Simulation summary

ilmenite magnesium metastannate was studied in LDA, where its E_form equals -2.49 eV atom⁻¹.

tetragonal BaP2Zn2 (I4/mmm, no. 139) was studied in PET-OMat-S (machine-learned potential), where its E_form equals -0.67 eV atom⁻¹.

monoclinic S3Sb4Te3 (Cm, no. 8) was studied in PBE+D3(BJ), where its E_form equals -0.19 eV atom⁻¹.

Within LDA, a free-standing 2D crystal of hexagonal IIn2Sb (P63mc, no. 186) (1 layer) (remark: doubtful: it includes the strain energy of another functional's geometry) is found to have an E_form of -0.12 eV atom⁻¹.

Within AM05, rhombohedral MoNaOS (R3m, no. 160) (remark: doubtful: it includes the strain energy of another functional's geometry) is found to have an E_form of -1.15 eV atom⁻¹.

Within PBE, monoclinic MoTa3W4 (Pm, no. 6) is found to have an E_form of 0.09 eV atom⁻¹.

Within PET-OMAD-S (machine-learned potential), orthorhombic La2S5Sn (Pbam, no. 55) (remark: doubtful: it relaxed to a cell whose proportions differ from the given one's by over 8%) is found to have an E_form of -1.41 eV atom⁻¹.

Within PBEsol, rhombohedral Mg2O8Pt3 (R-3m, no. 166) is found to have an E_form of -1.29 eV atom⁻¹.

Within rev-vdW-DF2, tetragonal Al2Ga2Sr (I4/mmm, no. 139) (remark: doubtful: it includes the strain energy of another functional's geometry) is found to have an E_form of -0.40 eV atom⁻¹.

triclinic Bi2GePbTe5 (P1, no. 1) was studied in LDA (remark: doubtful: it includes the strain energy of another functional's geometry), where its E_form equals -0.15 eV atom⁻¹.

tetragonal In2N5Sc3 (I4/mmm, no. 139) was studied in PBE (remark: doubtful: it includes the strain energy of another functional's geometry), where its E_form equals -1.03 eV atom⁻¹.

2H-GeSi was studied in r2SCAN (remark: doubtful: it includes the strain energy of another functional's geometry), where its E_form equals 0.04 eV atom⁻¹.

hexagonal cesium nickel chloride (P63/mmc, no. 194) was studied in r2SCAN, where its E_form equals -1.62 eV atom⁻¹.

Within r2SCAN, monoclinic C3PbSi3Sn (Pm, no. 6) is found to have an E_form of 0.26 eV atom⁻¹.

rhombohedral Ba4HfO6 (R-3c, no. 167) was studied in PBE (remark: doubtful: it includes the strain energy of another functional's geometry), where its E_form equals -2.86 eV atom⁻¹.

Within PBE+D3(BJ), a sheet of Nb2WMoS8 (Cm) (1 layer) is found to have an E_form of -0.96 eV atom⁻¹.